Calculated properties

Task: estimate the RPBE//rev-vdW-DF2 result for the reaction AlH2F* → AlH2* + F* on Rh(111) (remark: this method puts whole depositions too far uphill; a bond is so stretched that an adsorbate may be little more than its pieces).
Answer: reaction energy (each species adsorbed separately) 2.36 eV

Q: What does rev-vdW-DF2 give for the elementary step CH2CHCH* + * → CHCHCH* + H* on Mo(110) (remark: not checked against measurements)?
A: The reaction energy (each species adsorbed separately) is -0.43 eV.

Task: estimate the optB88-vdW//rev-vdW-DF2 result for the reaction Ti(CH3NCH2)(N(CH3)2)2(Cp)* → Ti(N(CH3)2)2(Cp)* + CH3NCH2* on Al-terminated Al3Ti(110) (remark: this method puts whole depositions too far uphill).
Answer: reaction energy (each species adsorbed separately) -0.99 eV

Task: estimate the HSE06-D3(BJ)//r²SCAN+rVV10 result for the reaction O-H* + MoCp2H2 → O-MoH2(C5H5)* + CpH (MoCp2H2 = bis(cyclopentadienyl)dihydridomolybdenum) on SiOCH model surface of methylated a-SiO2 (2.8 Si-CH3/nm², 1.4 OH/nm²) (1.45 nm² supercell) (remark: not checked against measurements; one patch of a glass that a learned potential made; the slab may have a lower form).
Answer: reaction energy (from the separated reactants to the adsorbed products) -0.17 eV, reaction energy (from the separated reactants to the separated products) 1.21 eV, reaction energy (from the separated reactants to the separated products, with the surface annealed) 0.95 eV and desorption energy of the gaseous product 1.38 eV

Q: What does optB88-vdW//rev-vdW-DF2 give for the reaction Ru(chd)(CO)3* → Ru(cyclo[CH2CHCHCHCHCH])(CO)3* + H* on Ru(10-11) (chd: 1,3-cyclohexadiene) (remark: this method puts whole depositions too far uphill)?
A: The reaction energy (each species adsorbed separately) is -0.45 eV.

Q: What does rev-vdW-DF2 give for breakdown of Ir(PF3)3 already adsorbed on iridium (111) into Ir(PF3)2* and PF3* (remark: this method puts whole depositions too far uphill)?
A: The reaction energy (each species adsorbed separately) is -0.26 eV.

Q: What does rev-vdW-DF2 give for the reaction RhF6* → RhF5* + F* on Si-terminated MnP-type RhSi(011) (axes b < a < c) (remark: this method puts whole depositions too far uphill)?
A: The reaction energy (each species adsorbed separately) is -2.76 eV.

Task: estimate the r²SCAN+rVV10//rev-vdW-DF2 result for the reaction SiH4* + F* → SiH3* + HF* on Si-terminated IrSi(011) (axes b < a < c) (remark: not checked against measurements).
Answer: reaction energy (each species adsorbed separately) 0.04 eV

Q: What does rev-vdW-DF2 give for the splitting of adsorbed BH2N(C(CH3)(NCH3))(CH3) into surface-bound BH2 and N,N'-dimethylacetamidinate fragments on the (111) face of copper (Me-amd: N,N'-dimethylacetamidinate) (remark: not checked against measurements)?
A: The reaction energy (each species adsorbed separately) is 1.09 eV.

Task: estimate the RPBE//rev-vdW-DF2 result for the elementary step AlFI2* → AlFI* + I* on the Al-terminated (110) surface of γ-TiAl (remark: this method puts whole depositions too far uphill).
Answer: reaction energy (each species adsorbed separately) 0.09 eV

Task: estimate the ωB97M-V//r²SCAN+rVV10 result for the reaction O-H* + O-AlCl2* → (O)2AlCl* + HCl (later ligand exchange; following O-H* + AlCl3 → O-AlCl2* + HCl; the grafted Al is bonded to one O and two OH of the surface) on hydroxylated α-Al2O3(0001), with 15.3 bridging OH per nm² (1.37 nm² cell) (remark: not checked against measurements).
Answer: reaction energy (to the separated products) 0.83 eV, reaction energy (to the separated products, at the best site found) 0.76 eV, reaction energy (to the adsorbed products, before desorption) 0.42 eV and desorption energy of the gaseous product 0.41 eV

Task: estimate the r²SCAN+rVV10//rev-vdW-DF2 result for the cleavage of adsorbed SiCl2CH3 into adsorbed SiClCH3 and one Cl adatom on the Si-terminated (021) face of TiSi2 in the C49 structure (lattice constants ordered a < c < b) (remark: not checked against measurements).
Answer: reaction energy (each species adsorbed separately) -0.57 eV